Simulation summary

Crystal, Space group, Functional, Remark, ΔH_mix relative to AgZn (Pm-3m) and AuZn (Pm-3m) [meV per atom]
Ag7AuZn8, Pm-3m, GGA-PBEsol, doubtful: it includes the strain energy of another functional's geometry, -4.014